- bare (0001) surface of α-Al2O3, etch step *AlF2 + HF(g) → *AlF2-F + H (on 1 O) (HF splitting its H-F bond; once the site has reacted with 2 HF), 1.37 nm² cell: r²SCAN+rVV10 length of the newly formed Al-F bond in the product 1.99 Å
- AlN(10-10), with one NH2 on each top Al and one H on each top N, etch step *Al + *NH2 + HF(g) → *Al-F + NH3(g) (HF turning NH2 into NH3), 0.93 nm² cell: r²SCAN+rVV10 length of the newly formed Al–F bond in the product 1.69 Å